Computed values

compound; space group; system; method; remark; result
langasite-type Sr3Al3TaSi2O14; -; -; r2SCAN; -; "calculated density 4.55 g cm⁻³; signed distance to the hull of all other phases (positive above) -12 meV atom⁻¹; atomisation energy per atom 6.49 eV atom⁻¹"
MgGeO3 ilmenite; -; -; the study of doping limits (r2SCAN, against HSE06's band edges); -; "CBM energy minus n-type Fermi-level pinning energy 1.16 eV; lowest Fermi level attainable by p-type doping, referenced to the VBM 1.99 eV"
LiZnVO4 (11-20); #146; -; r2SCAN+U; -; ΔE_H* (anion site) -0.14 eV
WSi (001); #129; slab: large; RPBE; -; "ΔE_C (RPBE) 1.69 eV; ΔE_O (RPBE) -0.11 eV; RPBE adsorption energy difference E_ads(C) − E_ads(O) 1.806 eV"
TaCuGe2; #129; -; r2SCAN; -; enthalpy of formation -0.16 eV atom⁻¹
TbAg8Al4; #139; neutral vacancy on the Al sublattice, in the aluminum-rich limit; r2SCAN; -; E_form 1.39 eV
VBr3; R-3; (10-14) surface; r2SCAN+rVV10; -; surface energy σ 0.27 J m⁻²
MoCoPt2; #123; -; r2SCAN; the magnetic order is undecided; total magnetic moment per atom 0.12 Bohr magnetons per atom
Mg2NF; #141; -; r2SCAN; -; enthalpy of formation -2.04 eV atom⁻¹
W5Mo; #65; -; r2SCAN; -; total magnetic moment per atom 0.00 Bohr magnetons per atom
FeCoB2 (102); #26; -; BEEF-vdW, on RPBE's structures; -; BEEF-vdW oxygen adsorption energy E_ads -0.68 eV
TiNbC (0001); #156; -; r2SCAN; -; surface energy σ 2.20 J m⁻²